## one Zr atom on free-standing monolayer 1H-MoSe2 with one Mo vacancy
HSE06+rVV10 on r2SCAN+rVV10 geometries results
remark: not checked against measurements; leaving the opening costs more
through-plane migration barrier across the sheet from the deepest site: 6.87 eV

## amorphous In-Ga-Zn-O (In:Ga:Zn = 2:1:3), Zn atom (neighbours O at 1.99, 2.01 and 2.06 Å; H at 1.56 Å; nearest metal Zn at 3.03 Å; 1.56 Å from the defect) at an O vacancy holding two H (charge 0; as two H on metals; the missing O was bonded to 3 In and 1 Zn; nearest metals In at 2.0 Å, In at 2.1 Å, Zn at 2.5 Å, In at 2.6 Å and Zn at 3.2 Å)
HSE06 ΔSCF on r2SCAN geometries results
remark: not checked against measurements; a learned potential made the glass
Zn 2p binding energy relative to the average for zinc in the defect-free film: -0.22 eV

## HfSiO4 (I41/amd), F on O's site next to Si on Hf's site, charge 0, spin 1/2, about C1 symmetry, nucleus: Hf with 8 O at 2.05 to 2.30 Å, 3.17 Å from the atom with the most spin
r2SCAN on HSE06 geometries results
remark: the isotropic part lacks core polarization
isotropic hyperfine coupling constant of ¹⁷⁷Hf: 2.06 MHz
¹⁷⁷Hf anisotropic hyperfine parameter b (A∥ = a + 2b): 0.17 MHz

## low-density non-crystalline InGaZnO4 (mass density 4.75 g/cm³), O vacancy holding one H (charge -1; with two electrons trapped on metals)
r2SCAN meta-GGA results
remark: not checked against measurements; a learned potential made the glass; with the core hole its sign may differ; most sites may ionize in a larger cell; some sites aren't minima in HSE06; some sites include a lasting rearrangement of the glass; most sites are probably less stable than at charge +1
scatter (1σ) of the initial-state O 1s binding-energy shift among 26 sites, each averaged over the O within 4 Å of the defect, relative to the same atoms without it: 0.13 eV

## dissociation of [Y(C2O4)(H2O)7]⁺ into [Y(C2O4)(OH)(H2O)5], H2O and H⁺ in water, ligand, in any protonation state: oxalate
ωB97M-V/SMD//B3LYP-D4 with no outer waters and a literature proton hydration energy results
remark: this method missed its lab check; the method's mean absolute error on like measurements is 4.1 log units
dissociation constant (pKa, 25 °C): 6.0
standard-state reaction Gibbs free energy (25 °C): 34.3 kJ/mol

## α-cristobalite SiO2(101) with 4.9 single silanols per nm², reaction O-Si(SiCl3)Cl2* + H2O → O-SiCl2(OH)* + SiHCl3 (co-reactant's ligand exchange; following O-H* + Si2Cl6 → O-Si(SiCl3)Cl2* + HCl; the grafted Si is bonded to one O of the surface; SiCl3 = trichlorosilyl), 1.63 nm² cell
HSE06-D3(BJ)//r2SCAN+rVV10 results
remark: other bonds change too
theoretical thin-slab band gap including surface states after the reaction and removal of any gaseous product: 7.53 eV
slab HOMO energy vs. vacuum after reaction (any gas-phase product removed): -8.66 eV
lowest unoccupied eigenvalue of the final-state slab (E_vac = 0, any gas-phase product removed): -1.13 eV

## near-interface V_O, SiO2 on the polar faces of Al0.25Ga0.75N, 3.0 Å into the amorphous SiO2 from interface 1, the metal face, (0001), of Al0.25Ga0.75N against SiO2, total charge 0, reaction: Si-Si + H2O → Si-OH + H-Si
r2SCAN meta-GGA results
remark: one path at one site in one model; may include a change elsewhere in the stack; only H's modes are counted; not checked against measurements
zero-point energy contribution to the forward reaction barrier for hydrogen (¹H): -0.147 eV
ΔZPE of the forward barrier for D: -0.104 eV
ZPE correction to the reverse activation energy (H): -0.087 eV
ΔZPE‡_rev (D): -0.061 eV
reaction ZPE change, products minus reactants, with ¹H: -0.060 eV
zero-point energy contribution to ΔE of reaction, with deuterium: -0.043 eV

## the gas-phase protolysis MoO(CH3O)3Cl + CH3OH → MoO(CH3O)4 + HCl
PW6B95-D3(BJ)//ωB97X-D3(BJ) results
remark: the same calculation in ωB97M-V missed its lab check on activation energies; the saddle lies below the separated products
activation enthalpy ΔH‡ at 298 K for the singlet pathway from isolated reactants: 3.9 kJ/mol

## Al2O3 (amorphous, 7.2 surface OH per nm²), C atom (bonded to 2 H and 2 C; one of 2 alike) of intact adsorbed BuNH2, adsorbed at a surface density of 0.90 × 10¹⁴ per cm²
PBEsol ΔSCF on r2SCAN+rVV10 geometries results
remark: not checked against measurements; one small patch, and a learned potential made the glass; the surface is metastable, as it has a lower form
core-level C 1s binding-energy shift (relative to C bonded to 2 H and 2 C in gaseous BuNH2, a mean over 2 such atoms): -0.19 eV

## an extra Ir atom in amorphous HfAl2O5, charge 0, mean over cells
DD-PBE0 on r2SCAN geometries results
remark: not checked against measurements; a learned potential made the glass; a lower path may be missing; the glass settles at the lowest site, which raises the barrier
migration barrier over 10 Å from the lowest-energy site: 2.64 eV

## amorphous In-Ga-Zn-O (In:Ga:Zn = 1:4:1), O atom (bonded to 3 Ga; 3.55 Å from the defect) at an O vacancy (charge +2; the missing O was bonded to 2 Ga and 1 Zn; nearest metals Ga at 2.2 Å, Zn at 2.5 Å, Ga at 2.9 Å, Ga at 3.0 Å and Ga at 3.2 Å)
r2SCAN meta-GGA results
remark: such values missed their lab check; a learned potential made the glass; includes a lasting rearrangement of the glass
oxygen-17 quadrupolar coupling C_Q: 5.54 MHz
electric-field-gradient (EFG) asymmetry η: 0.07

## bare (0001)-oriented β-Si3N4 surface, C atom (bonded to 3 H and C; C-C 1.51 Å) of intact adsorbed GaEt3, adsorbed at a surface density of 0.67 × 10¹⁴ per cm²
r2SCAN on r2SCAN+rVV10 geometries results
remark: the surface is metastable, as it has a lower form; partly dissociated, with a bond stretched by over 18%; at best metastable, as a reacted form is lower
ground-state partial charge on C from Bader analysis: -0.10 e
q_Bader(C) with the core hole (hole charge included): -1.13 e
Bader electron gain ΔN of the adsorbate in response to core ionization (overestimates the transferred charge): 0.21

## orthorhombic Sb2Se3 (Pnma), interstitial Zn
r2SCAN+rVV10 with HSE06 band edges results
remark: a further charge may be stable; a lower state may be missing
most positive thermodynamically stable charge state: 2 e
minimum stable charge q_min: 0.00 e

## TiN(001)/a-ZrO2/TiN(001) MIM structure with 5.2 added oxygen atoms per nm², O atom (bonded to 1 Ti at 1.97 Å and 2 Zr at 2.09 to 2.10 Å; 0.4 Å from the defect's centre; 2.0 Å into the amorphous ZrO2 from the electrode's outer plane) at an O vacancy (2.0 Å into the amorphous ZrO2 from the electrode's outer plane) in a stack
r2SCAN ΔSCF results
remark: atoms' shifts narrowly missed their lab check; one small model of the interface; includes a wider rearrangement of the stack; atoms move off their sites; the defect has rebonded away from its first site
O 1s BE shift vs. the same atom without the defect: 0.79 eV

## amorphous In-Ga-Zn-O (In:Ga:Zn = 5:1:6), O atom (bonded to 2 In and 2 Zn; 3.61 Å from the defect) at interstitial H (charge +1; as a hydroxyl; nearest metals Zn at 2.4 Å, Ga at 2.5 Å, In at 2.7 Å, In at 2.7 Å and In at 3.0 Å)
r2SCAN meta-GGA results
remark: such values missed their lab check; a learned potential made the glass; includes a lasting rearrangement of the glass; the sign means little, as η is near 1
oxygen-17 quadrupolar coupling C_Q: -1.21 MHz
electric-field-gradient (EFG) asymmetry η: 0.96

## SiICH3(ads) → CH3(ads) + SiI(ads) on Mo5Si3(110) with Si termination
optB88-vdW//rev-vdW-DF2 results
remark: the same calculation in rev-vdW-DF2 missed its lab check
activation energy (E_a) relative to the adsorbed reactant state: 1.62 eV

## polar orthorhombic (Pca21) Hf0.5Zr0.5O2 with Sr on 3.12% of the cation sites and compensating vacancies on 1.56% of the O sites, clamped to the polar phase's (001) plane at -1% biaxial strain, in its own lowest orientation, one quasi-random Zr16Hf15SrO63 cell
r2SCAN meta-GGA results
remark: not checked against measurements
short lattice constant of the pseudocubic cell: 5.007 Å
pseudocubic lattice parameter b_pc, with a_pc ≤ b_pc ≤ c_pc: 5.135 Å
long-axis lattice parameter of the pseudocubic cell: 5.225 Å

## second transition state in the aqueous cleavage of the Ga-N bond of Ga(OH)2(H2O)-NHGa(OH)2(H2O) (a cluster model of GaN) by oxalic acid, 3 further explicit waters, etchant at 1 mol/L, a path on which the metal first binds the new group; at this point: Ga-O forms
B3LYP-D4/C-PCM results
imaginary-mode frequency ν_i (magnitude): 73 cm-1

## Al2SbAs (P-4m2), In on Al's site, an ordered alloy, with the pure elements as reservoirs
HSE06 hybrid DFT results
remark: not checked against measurements
E_form (E_F at midgap): 0.42 eV
favoured charge state with the Fermi energy at the middle of the band gap: 0.00 e
E_form at the VBM (q = 0): 0.42 eV

## H/Al3Ta(110) (adatom, Al-terminated surface, preadsorbed N(CH3)2 at 3.6 nm⁻²), A = 1.4 nm²
RPBE//rev-vdW-DF2 results
remark: the same calculation in rev-vdW-DF2 missed its lab check on clean surfaces
formation energy w.r.t. H2 gas: -0.16 eV
weakening of adsorption relative to the clean surface (positive if weaker): -0.31 eV

## amorphous indium zinc oxide with an atomic In:Zn ratio of 1:5, O atom (bonded to 4 Zn; 3.62 Å from the defect) at interstitial H (charge -1; as H on metal; nearest metals Zn at 1.7 Å, In at 1.9 Å, In at 2.8 Å, Zn at 2.8 Å and Zn at 2.9 Å)
HSE06 on r2SCAN geometries results
remark: such values missed their lab check; a learned potential made the glass; usually not the lowest form at this charge; the sign means little, as η is near 1
oxygen-17 quadrupolar coupling C_Q: 0.65 MHz

## rutile SnO2, C_O, defect charge -1, spin moment 1 μ_B, n_def = 1×10²⁰ cm⁻³, scattering by free carriers excluded, direction-averaged
HSE06 (partly with r2SCAN force constants) + T-matrix and Boltzmann transport results
remark: the same calculation in r2SCAN missed its lab check on dopants that give free carriers; the defect's scattering is probably a little low; leaves out scattering by the defect's spin or reorientation
lattice thermal conductivity at 300 K with defect scattering from force-constant changes only: 43.3 W/(m·K)

## isolated In adatom on an unsupported 1T-PtS2 monolayer
HSE06 hybrid DFT results
remark: such values missed their lab check
ε(+/0) − E_v: 1.89 eV
E_c − ε(+/0): 0.80 eV
Fermi-level position of the +1/0 charge-state transition, with the vacuum level as zero: -5.13 eV

## GaN(10-10) with all outermost Ga and N atoms singly capped by F and H respectively, etch step *GaF + *N + HF(g) + HF(g) → *GaF-F + *N-H + HF(g) (HF splitting its H-F bond over GaF and N, with a second HF as the proton's relay), in-plane cell area of 0.99 nm²
HSE06-D3(BJ)//r2SCAN+rVV10 results
remark: not checked against measurements; a higher saddle may lie on the way; a lower path may exist; the molecule first splits at other atoms; the saddle covers only a later part of the step; the saddle covers only part of the step
energy barrier for the back reaction from the adsorbed product complex: 1.01 eV

## ScAl (Pm-3m, #221), Sb_Sc, element-rich limits at μ_i = μ_i(pure element) or where a vacancy formation energy reaches zero, other compounds neglected
PBEsol on r2SCAN geometries results
remark: not checked against measurements; may not be converged with the cell's size
solution energy of Sb under Sc-rich conditions, relative to bulk Sb: 1.73 eV
solution energy of Sb under Al-rich conditions, relative to bulk Sb: 0.79 eV

## single Sb atom adsorbed at the B step edge (triangular microfacet) of Cu(111)
DFT (PBEsol) results
adsorption energy difference between the foot of the step and the terrace (step minus terrace, negative if the step is favored): -0.746 eV

## bare Ni(111), ordered monolayer of the carboxylic acid C5H10O2 (R-COOH → RCOO* + ½ H2, R = butyl), 4.81 molecules per nm², 1 per cell
BEEF-vdW on rev-vdW-DF2 geometries results
remark: not checked against measurements
reaction energy per molecule relative to the uncoated surface and gas-phase molecules (negative = favorable): -0.86 eV
bare-substrate work function: 5.28 eV

## amorphous indium zinc oxide with an atomic In:Zn ratio of 1:2, O atom (bonded to 3 Zn; 3.24 Å from the defect) at interstitial H (charge -1; as H on metal; nearest metals Zn at 1.6 Å, Zn at 1.7 Å, Zn at 3.2 Å, Zn at 3.2 Å and Zn at 3.2 Å)
r2SCAN meta-GGA results
remark: not checked against measurements; a learned potential made the glass; usually not the lowest form at this charge; without the cell's charged background, about 0.2 eV higher per unit of positive charge; with the core hole its sign may differ
initial-state O 1s core-level binding energy shift relative to the O average in the defect-free film: -0.42 eV
initial-state chemical shift of the O 1s XPS binding energy from the same atom's defect-free value: -0.03 eV

## H at an interstitial site in amorphous In-Ga-Mg oxide (In:Ga:Mg = 1:1:1 at. ratio), averaged over samples, E_F at the CBM, relative to ½H2
HSE06 (relaxed in HSE06) results
remark: a learned potential made the glass; not checked against measurements
ΔE_f of the most stable configuration among the sites, q = +1: -0.73 eV
formation energy E_f at the most favorable site for charge -1, with the -1 state restricted to the hydride: 0.39 eV

## bare Al(111), ordered monolayer of the carboxylic acid C3H6O2 (R-COOH → RCOO* + ½ H2, R = ethyl), 4.15 molecules per nm², 2 per cell
rev-vdW-DF2 results
remark: not checked against measurements; a thicker slab binds a little more weakly
reaction energy per molecule relative to the uncoated surface and gas-phase molecules (negative = favorable): -1.92 eV
reaction energy per unit area relative to the uncoated surface and gas-phase molecules (negative = favorable): -8.0 eV/nm²

## reaction Hf(CH3O)(MeCp)2(CH3)* + H* → Hf(CH3O)(MeCp)(CH3)* + MeCpH* on Si-terminated HfSi(210) (axes b < c < a), MeCpH: 1-methylcyclopentadiene
r2SCAN+rVV10//rev-vdW-DF2 results
remark: the same calculation in rev-vdW-DF2 missed its lab check; the path may rise further; only an estimate, as no saddle converged
activation energy E_a (reference: reactants adsorbed separately): 1.74 eV

## SiC (P63mc, #186), (11-20) cleavage, 4H crystal, fracture plane between layers originally 1.54 Å apart, Si and C surface atoms on each half
r2SCAN meta-GGA results
unrelaxed separation energy at an opening displacement of 0.15 Å: 0.261 J m-2
unrelaxed separation energy at an opening displacement of 0.3 Å: 0.882 J m-2
unrelaxed separation energy at an opening displacement of 0.45 Å: 1.685 J m-2
unrelaxed separation energy at an opening displacement of 0.56 Å: 2.318 J m-2
unrelaxed separation energy at an opening displacement of 0.6 Å: 2.550 J m-2
unrelaxed separation energy at an opening displacement of 0.8 Å: 3.675 J m-2